Simulation summary

With ωB97M-V/C-PCM//B3LYP-D4, we obtain for HF$_{2}$⁻-induced Si–Si cleavage of SiH$_{2}$(SiH$_{3}$)-SiH$_{3}$ in water (cluster model for Si) (3 additional explicit water molecules, 1 M etchant, associative mechanism) (remark: this method missed its lab check; no saddle was found, so a constrained structure stands in for it) a free energy of the second transition state (Si–Si bond breaking) with respect to the isolated reactants at 25 °C of 104.8 kJ mol⁻¹.